First-principles data

PtP$_{2}$O$_{2}$ in R$\bar{3}$m, #166, at 3 GPa | r2SCAN+rVV10 | theoretical E$_{g}$: 0.00 eV